Simulation summary

Co$_\text{Cr}$ (next to 8 Al and 6 Cr) in AlCr (space group Pnma) (1 of 16 replaced) was studied in PBEsol (remark: doubtful: the moment doesn't fit the electron count, so bands are partly filled on this k-mesh), where its net spin moment of the cell equals 3.665 μB and its largest spin moment on one atom equals 1.261 μB. Within N12, a neutral Zn-on-Cu antisite (site 2 of 3) in Ca2Cu4ZnSi3 (space group P-4m2) (30-atom cell) is found to have a density of states within about 0.4 eV of the Fermi level of 0.387 states/eV per atom. A neutral Pt vacancy (4-fold site) in LaPt6Ge3Si (space group P-6m2) (33-atom cell, from the pure elements) was studied in PBEsol, where its defect formation energy equals 1.02 eV. AlCu$_4$Co$_3$ (space group P3m1) was studied in r²SCAN, where its density of states within about 0.4 eV of the Fermi level equals 0.496 states/eV per atom, its spin polarisation near the Fermi level equals -46.01 % and its largest spin moment on one atom equals 2.004 μB. Within PBEsol, D019 SnTi$_3$(10$\bar{1}$0) surface (space group P6$_3$/mmc) (10.1 Å thick film) is found to have a work function of 4.33 eV. InAg$_4$ (space group I4/m) was studied in optB88-vdW, where its density of states within about 0.4 eV of the Fermi level equals 0.275 states/eV per atom. Within r²SCAN, Sb$_\text{Ge}$ in Ir$_2$Mg$_4$GeSi (space group P$\bar{6}$m2) (1 of 4 replaced) is found to have a substitution energy of 0.54 eV. Within LDA, KRbS(010) surface (space group Pnma) (9.9 Å thick film) (remark: doubtful: it includes the strain energy of another functional's geometry) is found to have a surface energy of 0.38 J/m². Within r²SCAN, the (100) surface of CaCuSn (space group P4/nmm) (6.7 Å film) is found to have a calculated band gap of 0.00 eV. AlCrTaC (space group P$\bar{6}$m2) was studied in HSE06, where its density of states within about 0.4 eV of the Fermi level equals 0.271 states/eV per atom, its spin polarisation near the Fermi level equals 25.45 % and its largest spin moment on one atom equals 2.067 μB. Within PET-OMat-S (machine-learned potential), Bi$_2$Pd$_3$Hf$_3$Sb (space group P$\bar{6}$) is found to have an energy of formation of -0.32 eV per atom. Ti$_\text{Cu}$ in chalcopyrite CGSe (1 of 8 replaced) was studied in r²SCAN (remark: doubtful: the moment doesn't fit the electron count, so bands are partly filled on this k-mesh), where its calculated gap between filled and empty levels equals 0.000 eV. Within r²SCAN, a neutral Al vacancy in BiRu2AlO6 (space group R3) (40-atom cell) is found to have a mean outward shift of the defect site's first shell of neighbours of 0.296 Å and a largest shift of a host atom of 0.338 Å. ScSbO$_3$ (space group R3m) was studied in PBEsol, where its volume equals 14.5 Å³ per atom. Within vdW-DF-cx, WMg$_3$N$_3$(001) surface (space group Cmcm) (8.9 Å thick film) (remark: doubtful: it includes the strain energy of another functional's geometry) is found to have a surface energy of 1.33 J/m². Within SevenNet-0 (machine-learned potential), ZnNi$_{12}$Sb$_3$ (space group P4/mmm) is found to have an elastic constant C44 of 57.42 GPa and a Poisson's ratio (Hill average) of 0.377. Within MACE-MPA-0 (machine-learned potential), ordered K$_{0.4}$Li$_{0.6}$Br (space group C2/m) is found to have a lowest optical phonon at the zone centre (negative if imaginary) of 37.12 cm⁻¹. K3AgAu2As2 (space group C2/m) was studied in PBEsol, where its longitudinal speed of sound in a polycrystal equals 2.651 km/s, its transverse speed of sound in a polycrystal equals 1.379 km/s and its elastic Debye temperature equals 153.5 K. Within r²SCAN, neutral Pt$_\text{Ge}$ (site 2 of 3) in InPt$_3$Sr$_2$Ge$_4$ (space group P$\bar{4}$m2) (supercell size: 30 atoms) is found to have a density of states within about 0.4 eV of the Fermi level of 0.399 states/eV per atom. Ti$_\text{Sc}$ in C15 Ni$_2$Sc (1 of 8 replaced) was studied in MACE-MPA-0 (machine-learned potential), where its substitution energy equals 0.52 eV. N$_\text{O}$ (next to 2 Ge and 1 Ti) in TiGeO$_4$ (space group Pmc2$_1$) (1 of 16 replaced) was studied in r2SCAN50 (remark: doubtful), where its calculated widest gap near the Fermi level equals 6.585 eV. Within HSE06, a (11-20) film of TiTaZnC (about 9 Å thick (on the ordered crystal's own axes)) is found to have a density of states within about 0.2 eV of the Fermi level of 0.378 states/eV per atom. S$_\text{Te}$ (site 1 of 4) in HgCd$_6$Se$_3$Te$_4$ (space group Imm2) (1 of 8 replaced) was studied in r2SCAN+D3(BJ)-ATM, where its calculated widest gap near the Fermi level equals 0.621 eV and its calculated gap between filled and empty levels equals 0.621 eV. Within WC, Fe$_\text{Pt}$ (site 3 of 5) in CuPt$_{12}$Rh$_3$ (space group P4/mmm) (8.33% Fe-doped) is found to have a density of states within about 0.4 eV of the Fermi level of 1.280 states/eV per atom, a spin polarisation near the Fermi level of -1.09 %, a net spin moment of the cell of 4.216 μB and a largest spin moment on one atom of 3.030 μB.